Simulation summary

| crystal | method | remark | activation barrier from the separately adsorbed reactants [eV] |
|---|---|---|---|
| Al(CH3)3Cl* + RuCl(CO)3* → Ru(CH3)Cl(CO)3* + Al(CH3)2Cl* on Ru(0001) | r²SCAN+rVV10//rev-vdW-DF2 | the same calculation in rev-vdW-DF2 missed its lab check; a bond is so stretched that an adsorbate may be little more than its pieces; close to its periodic image, so may depend on the cell's size; the barrier may be far too high, as the path may not begin at the reactant's lowest pose; the path may not begin at the reactant's pose; only an estimate, as no saddle converged | 2.60 |